CaSrNb$_2$O$_6$ (space group Pmm2) | MACE-MPA-0 (machine-learned potential) | lowest zone-centre optic mode frequency (negative when imaginary): 58.23 1/cm
rutile SnO$_2$ (space group P4$_2$/mnm) | DFT-PBEsol | lowest zone-centre optic mode frequency (negative when imaginary): 102.6 1/cm
Mo$_4$InSe$_8$ (space group F$\bar{4}$3m) | PET-OMat-S (machine-learned potential) | lowest zone-centre optic mode frequency (negative when imaginary): 83.68 1/cm
WRu$_2$ (space group P$\bar{3}$m1), cell parameters taken from WMo$_2$ | DFT-PBE | lowest zone-centre optic mode frequency (negative when imaginary): -74.31 1/cm
GaScO$_3$ (space group R3m) | DFT-PBEsol | lowest zone-centre optic mode frequency (negative when imaginary): 99.21 1/cm | average ε$_∞$: 4.832 | direction-averaged n(0): 2.198 | birefringence n$_∥$ − n$_⊥$ relative to the optic axis: -0.099
HfSi$_7$C$_8$ (space group P3m1) | MACE-MPA-0 (machine-learned potential) | lowest zone-centre optic mode frequency (negative when imaginary): -25.40 1/cm
HfZrTiN3 (space group P3m1) | SevenNet-0 (machine-learned potential) | lowest zone-centre optic mode frequency (negative when imaginary): 103.0 1/cm
MgSnO3 (space group R3c), -1% uniaxial strain along [0001] | rigid-ion Morse (force field) | lowest zone-centre optic mode frequency (negative when imaginary): 187.6 1/cm
La$_2$NiSi$_6$ (space group Amm2) | PET-OMat-S (machine-learned potential) | lowest zone-centre optic mode frequency (negative when imaginary): -153.5 1/cm
delafossite ScCuO$_2$ (space group R$\bar{3}$m) | DFT-PBEsol | lowest zone-centre optic mode frequency (negative when imaginary): 134.7 1/cm | average ε$_∞$: 6.066 | direction-averaged n(0): 2.463 | birefringence n$_∥$ − n$_⊥$ relative to the optic axis: -0.165
KZnLaH6 (space group P3m1), +3% shear strain between [0001] and [1-100] | DFT-PBEsol | lowest zone-centre optic mode frequency (negative when imaginary): 116.0 1/cm | average ε$_∞$: 6.949
RuCoNi2Al4 (space group Pmmm) | PET-OMat-S (machine-learned potential) | lowest zone-centre optic mode frequency (negative when imaginary): 153.9 1/cm